At the r²SCAN+D3(BJ) level, ZrTi3Se8 (P-3m1, #164) shows an average volume per atom of 22.7 A^3/atom.

At the r²SCAN level, Hf3Si (Pm-3m) shows an average volume per atom of 19.2 A^3/atom.

According to r²SCAN, HfZr3Ni2Ge2Si2 (Cm, #8) has an average volume per atom of 16.2 A^3/atom.

According to PBEsol, Sc2HfTiIr3 (Cm, #8) has an average volume per atom of 17.9 A^3/atom.